First-principles data

r2SCAN+rVV10//rev-vdW-DF2 predicts that the surface reaction AlF3_ads → AlF2_ads + F_ads on single-crystal Rh(100) (remark: the same calculation in rev-vdW-DF2 missed its lab check) has an activation energy from the adsorbed reactant of 0.87 eV and a transition-state energy relative to the gas-phase reactant of -0.85 eV. rev-vdW-DF2 gives the Cl dissociation step Mo((CH3)3CN)2Cl2* → Mo((CH3)3CN)2Cl* + Cl* on molybdenum(110) at an O precoverage of 11.4 nm⁻² (1.75 nm² cell) (remark: this method missed its lab check on clean surfaces' barriers; the layer rearranges into a higher form than its reference, and a lower one may exist; it may split as it lands; the layer has a lower arrangement that the search missed; the barrier may be too high, as the path starts above the reactants' lowest state) an activation energy from the adsorbed reactant of 0.85 eV. r2SCAN+rVV10//rev-vdW-DF2 gives the decomposition of CH3CH(CH3)OH* to CH3CH(CH2)OH* + H* over Ir(111) in the presence of coadsorbed cyclopentadienyl (Cp) at 1.9 nm⁻² (1.61 nm² cell) (remark: the same calculation in rev-vdW-DF2 missed its lab check on clean surfaces' barriers; the layer has a lower arrangement that the search missed) an activation energy from the adsorbed reactant of 0.73 eV and a transition-state energy relative to the gas-phase reactant of -0.14 eV. RPBE//rev-vdW-DF2 predicts that the reaction Ti(N(CH3)2)3(Cp)* → Ti(CH3NCH2)(N(CH3)2)2(Cp)* + H* on Si-terminated C54-TiSi2(111) precovered with 8.8 Cl per nm² (1.82 nm² cell) (remark: the surface itself rearranges; the layer rearranges into a lower form than its reference; an adsorbed state may be short-lived; counts from the reactant's rearranged layer; may include a further rebuilding of the surface; only an estimate, as no saddle converged; the reactant is unbound in this method, so this means little) has an activation energy from the adsorbed reactant of 0.97 eV. r2SCAN+rVV10//rev-vdW-DF2 gives the reaction RuO2* → RuO* + O* on Al/Ru-terminated RuAl(110) (remark: the same calculation in rev-vdW-DF2 missed its lab check; the slab's lower magnetic state isn't used) an activation energy from the adsorbed reactant of 0.42 eV and a transition-state energy relative to the gas-phase reactant of -5.33 eV. rev-vdW-DF2 predicts that CH3CH2CH2* → CH3CHCH2* + H* on Al/Cu-terminated η2-CuAl(001) (axes b < c < a) (remark: this method missed its lab check) has an activation energy from the adsorbed reactant of 1.13 eV. optB88-vdW//rev-vdW-DF2 predicts that H scission step BHOC(CH3)(CHC(CH3)(O))* → BOC(CH3)(CHC(CH3)(O))* + H* on the (111) facet of Pt (remark: the same calculation in rev-vdW-DF2 missed its lab check; the saddle has no imaginary mode on a rigid slab) has an activation energy from the adsorbed reactant of 0.11 eV. rev-vdW-DF2 gives SiH3Cl(ads) → SiH3(ads) + Cl(ads) on NbSi2(10-12) (Si termination, Si precoverage 13.7 nm⁻²) (1.53 nm² cell) (remark: this method missed its lab check on clean surfaces' barriers; the layer has a lower arrangement that the search missed) an activation energy from the adsorbed reactant of 0.62 eV and a transition-state energy relative to the gas-phase reactant of 0.23 eV. r2SCAN+rVV10//rev-vdW-DF2 gives the reaction SiCl3CH3* → CH3* + SiCl3* on Ni/Si-terminated NiSi(010) (axes b < a < c) (remark: the same calculation in rev-vdW-DF2 missed its lab check; a lower path, on which other bonds change too, may exist; only an estimate, as no saddle converged) an activation energy from the adsorbed reactant of 1.65 eV and a transition-state energy relative to the gas-phase reactant of 1.16 eV. optB88-vdW//rev-vdW-DF2 gives the reaction SiH2I2* → SiHI2* + H* on Ru/Si-terminated CsCl-type RuSi(110) precovered with 7.2 Cl per nm² (0.97 nm² cell) (remark: the same calculation in rev-vdW-DF2 missed its lab check on clean surfaces' barriers; the layer rearranges into a higher form than its reference, and a lower one may exist; an adsorbed state may be short-lived; the surface itself rearranges) an activation energy from the adsorbed reactant of 1.10 eV. r2SCAN+rVV10//rev-vdW-DF2 predicts that RuF5(ads) → RuF4(ads) + F(ads) on Ru(0001) at an O precoverage of 9.8 nm⁻² (1.02 nm² cell) (remark: the same calculation in rev-vdW-DF2 missed its lab check on clean surfaces' barriers) has an activation energy from the adsorbed reactant of 0.92 eV and a transition-state energy relative to the gas-phase reactant of -1.69 eV. r2SCAN+rVV10//rev-vdW-DF2 gives CH3NCH2* → CH3NCH* + H* on Co/Si-terminated CoSi2(110) (remark: the same calculation in rev-vdW-DF2 missed its lab check) an activation energy from the adsorbed reactant of 0.53 eV and a transition-state energy relative to the gas-phase reactant of -1.56 eV. RPBE//rev-vdW-DF2 gives the reaction Si2H6* → 2 SiH3* on Si-terminated NiSi2(111) precovered with 7.8 CO per nm² (1.15 nm² cell) (remark: the surface itself rearranges; the layer rearranges into a lower form than its reference; the layer has a lower arrangement that the search missed; counts from the reactant's rearranged layer; the top may be too high, as its layer is in a higher form than the reactant's; the layer is metastable; the reactant is unbound in this method, so this means little) an activation energy from the adsorbed reactant of 1.71 eV. RPBE//rev-vdW-DF2 predicts that SiF3N(CH3)2* → SiF2N(CH3)2* + F* on Si/Ti-terminated Ti5Si3(0001) (remark: the program warned about an electronic state; the barrier may be too low, as DFT didn't follow the whole path) has an activation energy from the adsorbed reactant of 0.08 eV and a transition-state energy relative to the gas-phase reactant of -0.60 eV. rev-vdW-DF2 gives the reaction HCO* → CO* + H* on Si-terminated Mo5Si3(110) (remark: this method missed its lab check) an activation energy from the adsorbed reactant of 0.73 eV. optB88-vdW//rev-vdW-DF2 predicts that the elementary step Ni(PF3)3* + * → Ni(PF3)2* + PF3* on Al-terminated NiAl(100) (remark: the same calculation in rev-vdW-DF2 missed its lab check; only an estimate, as no saddle converged) has an activation energy from the adsorbed reactant of 0.64 eV. rev-vdW-DF2 gives Al(CH3)2Cl* → Al(CH3)Cl* + CH3* on Al/Sc-terminated Al3Sc(111) with 10.3 Sc/nm² preadsorbed (1.16 nm² cell) (remark: this method missed its lab check on clean surfaces' barriers; the surface itself rearranges; the program warned about an electronic state; an adsorbed state may be short-lived; it may split as it lands; the barrier may be too high, as the path starts above the reactants' lowest state) an activation energy from the adsorbed reactant of 0.70 eV. optB88-vdW//rev-vdW-DF2 gives SiHOCH3* → CH3O* + SiH* on the Si-terminated ZrSi2(021) surface (c < a < b) (remark: the same calculation in rev-vdW-DF2 missed its lab check) an activation energy from the adsorbed reactant of 0.51 eV. r2SCAN+rVV10//rev-vdW-DF2 predicts that the reaction SiH3CH3* → CH3* + SiH3* on Si-terminated tetragonal WSi2(112) precovered with 12.9 O per nm² (1.24 nm² cell) (remark: the same calculation in rev-vdW-DF2 missed its lab check on clean surfaces' barriers; the surface itself rearranges; the layer rearranges into a higher form than its reference, and a lower one may exist; may include a further rebuilding of the surface) has an activation energy from the adsorbed reactant of 3.42 eV, an Ea,rev (from separately adsorbed products) of 3.31 eV and a transition-state energy relative to the gas-phase reactant of 2.79 eV. RPBE//rev-vdW-DF2 predicts that the reaction Ta(CH3)3Cl2* → Ta(CH3)2Cl2* + CH3* on Al-terminated Al3Ta(110) precovered with 5.0 C2H5 per nm² (1.4 nm² cell) (remark: the barrier may be too high, as the path starts above the reactants' lowest state; a lower path may have been missed; DFT didn't follow the whole path; the reactant is unbound in this method, so this means little) has an activation energy from the adsorbed reactant of 2.27 eV. r2SCAN+rVV10//rev-vdW-DF2 predicts that the reaction Si3H8* → SiH3SiH2SiH2* + H* on Si-terminated tetragonal MoSi2(112) precovered with 1.8 C6H6 per nm² (1.65 nm² cell) (remark: the same calculation in rev-vdW-DF2 missed its lab check on clean surfaces' barriers) has an activation energy from the adsorbed reactant of 0.74 eV. optB88-vdW//rev-vdW-DF2 predicts that the reaction Al(CH3)2Cl* → Al(CH3)Cl* + CH3* on Al-terminated θ-CuAl2(001) precovered with 1.1 iPr-amd per nm² (1.83 nm² cell, iPr-amd: N,N'-diisopropylacetamidinate) (remark: the same calculation in rev-vdW-DF2 missed its lab check on clean surfaces' barriers) has an activation energy from the adsorbed reactant of 0.54 eV and a transition-state energy relative to the gas-phase reactant of -0.95 eV. optB88-vdW//rev-vdW-DF2 predicts that the reaction Al(iPr-amd)Cl* → AlCl* + iPr-amd* on Al-terminated Ni2Al3(10-11) (iPr-amd: N,N'-diisopropylacetamidinate) (remark: the same calculation in rev-vdW-DF2 missed its lab check) has an activation energy from the adsorbed reactant of 1.19 eV. r2SCAN+rVV10//rev-vdW-DF2 predicts that the reaction HfH(NH2)CpCl2* → Hf(NH2)CpCl2* + H* on Hf/N-terminated HfN(100) (remark: the same calculation in rev-vdW-DF2 missed its lab check) has an activation energy from the adsorbed reactant of 0.93 eV. RPBE//rev-vdW-DF2 predicts that SiH3Cl* → SiH3* + Cl* on Br-precovered, Si-terminated TaSi2(10-12) (7.9 Br/nm²) (1.53 nm² cell) (remark: the surface itself rearranges; an adsorbed state may be short-lived; the layer has a lower arrangement that the search missed; the layer rearranges into a higher form than its reference, and a lower one may exist; may include a further rebuilding of the surface; the reactant is unbound in this method, so this means little) has an activation energy from the adsorbed reactant of 2.81 eV. rev-vdW-DF2 predicts that the reaction H2* → 2 H* on Si-terminated MnP-type RhSi(011) (axes b < a < c) precovered with 12.6 Si per nm² (1.58 nm² cell) (remark: this method missed its lab check on clean surfaces' barriers; the search may have missed a lower arrangement of the layer) has an activation energy from the adsorbed reactant of 0.63 eV, an Ea,rev (from separately adsorbed products) of 1.26 eV, a transition-state energy relative to the gas-phase reactant of 0.56 eV and a ΔETS relative to the clean surface (gas-phase reference for both) of 0.40 eV. RPBE//rev-vdW-DF2 gives the decomposition of adsorbed cyclo[C(CH3)CH(SiI2)CHCHCH] into the adsorbates cyclo[C(CH3)CH(SiI)CHCHCH] and I on ScSi(010) terminated by Sc and Si (unit cell with c < a < b) an activation energy from the adsorbed reactant of 0.17 eV. RPBE//rev-vdW-DF2 gives the reaction Ta(CH3)2(NH2)Cl2* → Ta(CH3)2Cl2* + NH2* on N-terminated ε-TaN(10-11) (remark: a bond is so stretched that an adsorbate may be little more than its pieces) an activation energy from the adsorbed reactant of 0.15 eV. r2SCAN+rVV10//rev-vdW-DF2 predicts that dissociation of adsorbed SiH4 into SiH3* and H* on Ni-terminated δ-Ni2Si(100) (lattice parameters b < a < c) bearing 13.4 Si atoms per nm² (1.05 nm² cell) (remark: the same calculation in rev-vdW-DF2 missed its lab check on clean surfaces' barriers; the surface itself rearranges) has an activation energy from the adsorbed reactant of 0.43 eV, an Ea,rev (from separately adsorbed products) of 2.26 eV and a transition-state energy relative to the gas-phase reactant of 0.14 eV. r2SCAN+rVV10//rev-vdW-DF2 gives HfBr4(ads) → HfBr3(ads) + Br(ads) on HfSi(210) (Si termination, b < c < a setting) (remark: the same calculation in rev-vdW-DF2 missed its lab check) an activation energy from the adsorbed reactant of 0.45 eV and a transition-state energy relative to the gas-phase reactant of -2.51 eV.